Computed values

When MoV$_{3}$S$_{5}$Se$_{3}$ in P3m1, trigonal is calculated with r2SCAN, the computed band gap is 0.0 eV.
We ran HSE06 on chalcopyrite GaCuS$_{2}$ in I$\bar{4}$2d, tetragonal ((001) in-plane biaxial strain of +1.5%, no out-of-plane cell relaxation) and found that its computed band gap is 2.0 eV. Experimentally, unstrained GaCuS2 (chalcopyrite, I-42d) has a band gap of 2.49 eV (direct).
When GaCuNiLa in R3m, rhombohedral (uniaxially strained by +1.5% along [1$\bar{1}$00]) is calculated with LDA, the computed band gap is 0.0 eV.
We ran N12-SX on WN$_{2}$ in P$\bar{6}$m2, hexagonal ((10$\bar{1}$0) in-plane biaxial strain of +2.4%) and found that its computed band gap is 1.5 eV.
We ran HSE06 on V$_{2}$Ta$_{3}$ in I4/mmm, tetragonal and found that its computed band gap is 0.0 eV.
When VRb$_{2}$F$_{4}$ in I4/mmm, tetragonal ((001) in-plane biaxial strain of +1%) is calculated with LDA, the computed band gap is 0.5 eV.
We ran HSE06+D3(BJ) on H$_{2}$InBr$_{5}$ in P1, triclinic and found that its computed band gap is 4.0 eV.
When Ir$_{7}$Ti in Fm$\bar{3}$m, cubic is calculated with HSE06, the computed band gap is 0.0 eV.